Formula & Symmetry & Case & Functional & EA [eV] \\
\hline
rhombohedral KFe3(SeO4)2(OH)6(01-12) slab & R-3m & O-terminated, with 3 O beneath, from the bulk band edges & HSE06 & 5.25 \\
monoclinic Sr2NbMoO6(11-1) slab & C2/m & Sr2O2-terminated, with O beneath, from the bulk band edges & r²SCAN+U & 0.84 \\
monoclinic TlH2PO4(001) slab & P2_1/c & O-terminated, with H, O and Tl beneath, from the bulk band edges & r2SCAN & 2.78 \\
Rb3Nb2Br9 & P63/mmc & (0001) surface, ending in Rb over 3 Br, from the bulk band edges & r²SCAN+rVV10 & 3.80 \\
tetragonal Al2BiSb(101) slab & I-42d & terminated by a half-occupied layer of Al, with Bi beneath, from the bulk band edges & HSE06 & 3.69 \\
molysite (FeCl3) & R-3 & (0001) slab, terminated by 3 Cl, with 2 Fe beneath, from the bulk band edges & HSE06 & 5.74 \\
tetragonal Ti2Pd2InBi(211) slab & I-42d & terminated by a half-occupied layer of TiIn, with Pd, TiBi and Pd beneath, from the bulk band edges & r2SCAN & 3.83 \\
orthorhombic Bi3AlO6(130) slab & Cmc2_1 & O-terminated, with Bi beneath, from the bulk band edges & HSE06 & 2.28 \\